{"compound": "reaction WO(Cp)* → WO* + (Cp)* on W(110)", "method": "rev-vdW-DF2", "breaking W-C bond distance at the TS [Å]": 2.71, "modulus of the imaginary harmonic frequency of the transition structure on a rigid slab [cm^-1]": 26, "net QTAIM charge on the adsorbate in the transition state [e]": -1.96, "ZPE difference between transition state and initial state [eV]": -0.14}
{"compound": "gaseous SiF3CH3", "system": "at 10 Pa with 100 Pa N₂ as the bath gas", "method": "unimolecular rate theory on CCSD(T)//PBE0-D3(BJ)", "remark": "the same calculation in ωB97M-V missed its lab check on main-group rates", "log k upper limit (base 10, k in s⁻¹) for total one-step unimolecular decomposition at 100 °C": -41.1, "log k upper limit (base 10, k in s⁻¹) for total one-step unimolecular decomposition at 200 °C": -28.5, "log k upper limit (base 10, k in s⁻¹) for total one-step unimolecular decomposition at 300 °C": -20.3, "log k upper limit (base 10, k in s⁻¹) for total one-step unimolecular decomposition at 400 °C": -14.6}
{"compound": "bare MgO (100) substrate", "system": "surface Mg atom (bonded to 5 O, and to O of the adsorbate; 0.1 Å above the adsorbate-free surface's top heavy atom) beside intact adsorbed acetic acid, θ = 0.71 nm⁻²", "method": "PBEsol ΔSCF on r2SCAN+rVV10 geometries", "remark": "at best metastable, as a reacted form is lower", "XPS chemical shift of Mg 2p3/2 from the substrate component [eV]": 0.58}
{"compound": "single Sc atom on suspended single-layer GaS with one V_S in the top face", "method": "HSE06+rVV10 on r2SCAN+rVV10 geometries", "remark": "the same calculation in r2SCAN+rVV10 missed its lab check", "adsorption energy at the most stable site, relative to the isolated atom (positive = bound) [eV]": 4.60, "transition-state energy for penetration relative to the free atom [eV]": -1.94, "energy relative to an adatom on the pristine sheet at its deepest site [eV]": -3.78, "ΔE_TS for passing through the sheet (ref. adatom on pristine sheet) [eV]": -1.13}
{"compound": "Si2Cl6 adsorbed on amorphous HfO2 with 6.7 OH per nm²", "system": "coverage 0.84 per nm², intact", "method": "r2SCAN+rVV10", "remark": "one small patch, and a learned potential made the glass; at best metastable, as a reacted form is lower in r2SCAN+rVV10", "sum of the net atomic Bader charges over the adsorbate [e]": 0.08, "adsorption-induced vacuum level shift [eV]": 1.46}
{"compound": "diamond-cubic Ge", "system": "V_Ge–N_Ge center, M_tot = 1 μ_B at q = -2, M_tot = 0 μ_B at q = -3", "method": "HISS", "remark": "the carrier changes its orbital on the way; such barriers missed their lab check, and real ones can be far lower", "electron capture barrier E_b (classical, CCD, initial charge state q = -2) [eV]": 0.01, "Marcus barrier for electron capture in charge state -2 [eV]": 0.02, "Marcus barrier for hole capture in charge state -3 [eV]": 0.97}
{"compound": "gaseous SiH2(NCMe)", "system": "name: (acetonitrile)dihydridosilicon", "method": "ωB97X-D3(BJ)", "distance from the silicon centre to a ligand hydrogen atom [Å]": 1.517, "silicon–nitrogen distance [Å]": 1.941, "∠H–Si–H [degrees]": 95, "H–Si–N interatomic angle [degrees]": 89}
{"compound": "wurtzite-type AlN with indium substituted on 12.5% and lanthanum on 12.5% of the cation sites", "system": "fully relaxed, single Al₃₆In₆La₆N₄₈ SQS", "method": "HSE", "longitudinal sound velocity v_33^D [km/s]": 8.27}
{"compound": "ZnO (P63mc) with S on 6.25% of the O sites (2.6×10²¹ cm⁻³)", "system": "periodic array of neutral dopants, at the undoped r2SCAN lattice, no spin-orbit coupling", "method": "LAK on r2SCAN geometries", "remark": "not checked against measurements", "impurity scattering potential for electrons (rms matrix element times cell volume) at q = 0.60 Å⁻¹ and 1.05 eV from the conduction band edge [eV Å³]": 42}
{"compound": "gaseous ZnEt(SiMe3)", "system": "name: ethyl(trimethylsilyl)zinc", "method": "B2GP-PLYP-D3(BJ)//ωB97X-D3(BJ)", "remark": "not checked against measurements", "first vertical ionization energy [eV]": 7.92, "adiabatic ionization energy [eV]": 7.37}
{"compound": "t-HfO₂ (101) slab in vacuum (P42/nmc, 6 cation layers)", "system": "Miller indices referred to a 3.6 × 3.6 × 5.2 Å cell, clean surfaces, 2 Sm substituting for Hf and 1 O vacancy per 45 Å² cell, dopants in the central layers", "method": "r2SCAN on r2SCAN+rVV10 geometries", "remark": "not checked against measurements; the doped film is only metastable", "solution energy (taking up bixbyite Sm2O3 and giving off monoclinic HfO2) [eV per Sm]": -0.155, "abs. change in face-to-face E_vac offset (doped vs. undoped) [eV]": 0.46}
{"compound": "gaseous FeCpCl", "system": "name: chloro(cyclopentadienyl)iron", "method": "ωB97M-V without VV10//ωB97X-D3(BJ)", "remark": "not checked against measurements", "rotationally averaged electronic polarisability in the static limit [Å^3]": 13.5}
{"compound": "polar orthorhombic (Pca21) HfO2 with Y on 12.5% of the cation sites and F on 6.25% of the anion sites", "system": "stress-free, one quasi-random Hf28Y4O60F4 cell", "method": "GGA-PBEsol", "remark": "not checked against measurements", "a-axis lattice constant [Å]": 5.255, "unit-cell parameter b [Å]": 5.062, "c lattice parameter [Å]": 5.098}
{"compound": "WN", "space_group": "Pm-3m, no. 221", "system": "Alᵢ", "method": "optB86b-vdW on r2SCAN geometries", "remark": "not checked against measurements", "solution energy of Al relative to bulk Al [eV]": -1.65}
{"compound": "InGaZnO₄ in the amorphous state", "system": "Zn atom (neighbours O at 1.89, 1.90 and 1.92 Å; nearest metal Zn at 2.89 Å; 2.37 Å from the defect) at interstitial H (charge 0; as H on metal; nearest metals Zn at 1.8 Å, Zn at 2.4 Å, Ga at 2.4 Å, In at 2.5 Å and In at 2.9 Å)", "method": "HSE06 on r2SCAN geometries", "remark": "a learned potential made the glass; this form is never the stable one in HSE06", "s-channel spin population in the atom's projector augmented-wave sphere [electrons]": -0.004, "atomic p spin population (PAW sphere) [electrons]": -0.003, "d-orbital spin population in the atom's PAW sphere [electrons]": 0.006}
{"compound": "In-Ga-Zn oxide (amorphous, 5:1:6 metal atomic ratio)", "system": "O atom (neighbours Zn at 1.93 Å (which has 4 O), In at 2.07 Å (5 O), In at 2.12 Å (5 O)), non-defective cell, melt-quench realization 4, spectrum broadened by 1 eV, photon energies calibrated using the experimental ZnO peak", "method": "r2SCAN with half a core hole", "remark": "such values missed their lab check; a learned potential made the glass", "oxygen K-edge XAS onset (0.25 Mb cross-section threshold) [eV]": 531.19, "normalized first moment of the O K-edge XAS spectrum over 528–548 eV [eV]": 538.50, "energy of the 1st of 3 peaks in the oxygen K-edge X-ray absorption spectrum [eV]": 533.2, "hν at the 2nd of 3 O K-edge absorption maxima [eV]": 538.0, "position of the 3rd of 3 oxygen K-edge X-ray absorption peaks [eV]": 545.6}
{"compound": "dissociation step *CCCHCHCC → *CHCHCC + *C2 on the (111) facet of Mo", "method": "r2SCAN+rVV10//rev-vdW-DF2", "remark": "not checked against measurements", "surface reaction energy ΔE, each adsorbate in its own cell [eV]": -0.14}
{"compound": "the reaction Al(C2H5)2* + TiBr4* → Al(C2H5)2Br* + TiBr3* on Al-terminated Al3Ti(110)", "method": "RPBE//rev-vdW-DF2", "remark": "the program warned about an electronic state; a reactant or product has no intact minimum", "energy barrier measured from the isolated adsorbed reactants [eV]": 0.50}
{"compound": "isolated neutral Ga–Mo atom pair", "system": "lowest electronic state found, relative to the separated-atom limit", "method": "scalar-relativistic r2SCAN", "remark": "not checked against measurements", "interaction energy ΔE_int at 2.2 Å [eV]": -0.606, "interaction energy ΔE_int at 2.4 Å [eV]": -1.007}
{"compound": "substitutional La_Hf defect at the (010) 180° domain wall of Pca2_1 HfO₂", "system": "unflipped tetragonal distortion, zero polar-layer shift across the wall, q = -1, defect at x = 0, y = 0, z = 0 of the nonpolar parent cell, areal density 1/(106 Å²) on the wall, wall migration with oxygen remaining in the same tetrahedral hole", "method": "r2SCAN+rVV10", "remark": "not checked against measurements", "energy barrier for moving the defect-free domain wall over the same wall area [eV]": 0.523}
{"compound": "gaseous TaCl(OH)⁻", "system": "triplet, anion of: chloro(hydroxo)tantalum", "method": "B2GP-PLYP-D3(BJ)//ωB97X-D3(BJ)", "remark": "the singlet is spin-contaminated, so the true gap is probably about twice this; a ground state's spin is unsure", "E_el(S = 0) − E_el(S = 1) [eV]": 0.20}
{"compound": "rutile GeO₂", "space_group": "P4₂/mnm, no. 136", "system": "W_Ge, minimum-energy configuration at every charge state", "method": "r²SCAN", "remark": "not checked against measurements", "trace of the relaxation volume tensor for q = +1, E_F at the VBM [Å^3]": 5.9, "relaxation volume of the defect with charge +1, electron chemical potential at the CBM [Å^3]": 14.2}
{"compound": "hydrogen-passivated silicon (001) 2×1 surface having SB steps with rebonded edge atoms", "system": "reaction Ge2H6(g) + H* → GeH3* + GeH4(g) (exchange with a surface group; the molecule's Ge atom gives one of its own H atoms to the leaving group, and takes the surface's) at a surface Si atom that is rebonded to a step, cell cross-section 4.73 nm² parallel to the surface", "method": "HSE06-D3(BJ)//r2SCAN+rVV10", "remark": "not checked against measurements; the saddle covers only part of the step", "forward reaction barrier from the adsorbed state [eV]": 1.59, "E_TS − E(separated reactants) [eV]": 1.07, "barrier for the back reaction of the adsorbed products [eV]": 1.63, "overall energy barrier including desorption (largest rise from any state to a later one) [eV]": 1.59}
{"compound": "HfF₄ (amorphous)", "system": "reaction Hf(hfac)* + 3 F* → Hf vacancy + HfF3(hfac)(g) at a top Hf atom (originally bonded to 6 F), simulation cell with a 1.39 nm² cross-section parallel to the surface", "method": "rev-vdW-DF2//r2SCAN+rVV10", "remark": "not checked against measurements; one site of one small amorphous model", "energy required for desorption of the etch product [eV]": 2.68}
{"compound": "In-Ga-Zn oxide (amorphous, 3:1:1 metal atomic ratio)", "system": "O atom (neighbours Ga at 1.89 Å (which has 4 O), Zn at 1.97 Å (3 O), Zn at 2.09 Å (5 O), In at 2.16 Å (5 O); 2.58 Å from the defect) at an O vacancy (charge +2; the missing O was bonded to 2 In and 2 Zn; nearest metals In at 2.2 Å, In at 2.3 Å, Zn at 2.4 Å, Zn at 2.8 Å and Zn at 3.0 Å), broadening of 1 eV, energy axis shifted so the ZnO peak matches experiment", "method": "r2SCAN with a full core hole", "remark": "not checked against measurements; a learned potential made the glass", "peak absorption cross section at the oxygen K edge (1st peak out of 2) [Mb]": 1.29, "cross section at the 2nd of 2 maxima in the O K-edge NEXAFS [Mb]": 0.83}
{"compound": "CH₃CH₂CH₂CH₃ adsorbate on Co(0001)", "method": "optB88-vdW//rev-vdW-DF2", "remark": "the same calculation in rev-vdW-DF2 missed its lab check on binding energies", "ΔG_ads (harmonic approximation, 200 °C, 10 Pa) [eV]": 0.56, "ΔG_ads (harmonic approximation, 300 °C, 10 Pa) [eV]": 0.79, "ΔG_ads (harmonic approximation, 400 °C, 10 Pa) [eV]": 1.01}
{"compound": "alpha-Al2O3", "space_group": "R-3c", "system": "Ga on Al's site, charge -1, spin 1/2, about C3 symmetry, nucleus: O with 4 Al at 1.86 to 1.99 Å, 3.2 Å from the atom with the most spin, mean of 3 alike", "method": "HSE", "remark": "this charge is never the stable one", "¹⁷O A_iso [MHz]": -8.00, "¹⁷O anisotropic hfi parameter (A∥ − a)/2 [MHz]": -0.59, "¹⁷O quadrupole coupling constant [MHz]": 2.29, "quadrupolar asymmetry parameter η_Q": 0.42, "local spin population from Voronoi analysis [electrons]": 0.008, "net s-electron spin within the atom's projector augmented-wave sphere [electrons]": 0.001}
{"compound": "Al", "space_group": "Fm-3m", "system": "free-standing 1.15 nm thick (111) film, 5 atomic layers, with 7.3 H atoms/nm² adsorbed in an ordered layer on the top face", "method": "RPBE on rescaled r2SCAN geometries", "electronic density of states D(E_F) per atom of the conducting material [states/(eV atom)]": 0.457}
{"compound": "zinc blende GeSi", "system": "Re_Si, ordered host, 1×10²⁰ defects per cm³ in charge state -1, excluding free-carrier scattering", "method": "PBEsol (partly with r2SCAN force constants) + T-matrix and Boltzmann transport", "remark": "the same calculation in r2SCAN missed its lab check on dopants that give free carriers; the real, disordered material conducts heat much less well", "average phonon-defect scattering rate at 0.5 THz due to the mass difference only [ns⁻¹]": 0.062, "average phonon-defect scattering rate at 1 THz due to the mass difference only [ns⁻¹]": 1.5, "average phonon-defect scattering rate at 1.5 THz due to the mass difference only [ns⁻¹]": 21, "average phonon-defect scattering rate at 2 THz due to the mass difference only [ns⁻¹]": 180, "average phonon-defect scattering rate at 3 THz due to the mass difference only [ns⁻¹]": 32, "average phonon-defect scattering rate at 4 THz due to the mass difference only [ns⁻¹]": 33}
{"compound": "P21/c monoclinic phase of ZrO₂ with Fe dopants at 6.25% of cation sites and charge-neutralizing O vacancies at 1.56% of sites", "system": "fully relaxed, single Zr₃₀Fe₂O₆₃ SQS", "method": "r2SCAN+rVV10", "mean BEC of Fe [e]": 3.68, "mean BEC of Zr [e]": 5.30, "mean BEC of O [e]": -2.64}
{"compound": "the reaction PH3* → PH2* + H* on Si-terminated Mo3Si(110)", "method": "harmonic transition-state theory on RPBE//rev-vdW-DF2", "log10(k_f/s⁻¹) at 200 °C": 7.9, "log10(k_f/s⁻¹) at 300 °C": 8.7, "log10(k_f/s⁻¹) at 400 °C": 9.3, "log10 of the reverse rate constant in s⁻¹ at 300 °C, per site at unit coverages": 11.3, "common logarithm of the reaction probability per molecule striking the surface from the gas at 300 °C": -1.1}
{"compound": "TiSi", "space_group": "Pnma", "system": "free-standing 0.48 nm diameter [001] nanowire, 6 atoms per repeat, as Ti3Si3", "method": "r²SCAN", "remark": "not checked against measurements; partly reconstructed from the ideal cut; magnetic here, unlike the bulk, perhaps spuriously", "E − E_bulk per atom at 0 K [eV atom⁻¹]": 1.581, "(E − E_bulk)/A at 0 K (A the nominal surface area) [J/m²]": 2.04}